ordered Ga₀.₇₅Al₀.₂₅P₀.₅Sb₀.₅ [#8] / DFT-r2SCAN / volume per atom: 24.6 A^3/atom
Ti₃Pd₂ [#123] / DFT-r2SCAN / volume per atom: 15.8 A^3/atom
NaBC [P63/mmc] / DFT-r2SCAN / volume per atom: 9.5 A^3/atom
Ca2SiTe4 [Cmmm] / PET-OMat-S (machine-learned potential) / volume per atom: 34.6 A^3/atom